Task: estimate the r2SCAN meta-GGA result for an O atom (bonded to 1 Ga and 2 Zn; 3.29 Å from the defect) at interstitial H (charge -1; as a hydroxyl; nearest metals Zn at 2.4 Å, Zn at 2.4 Å, Zn at 2.4 Å, Zn at 2.9 Å and Zn at 3.0 Å) in amorphous InGaZnO₄ (remark: such values missed their lab check; a learned potential made the glass; metals trap two of the electrons, and in HSE06 such forms are almost never as stable as charge +1; includes a lasting rearrangement of the glass; the sign means little, as η is near 1).
Answer: C_Q (e²qQ/h) of ¹⁷O 4.61 MHz and asymmetry ηQ of the quadrupole coupling tensor 0.96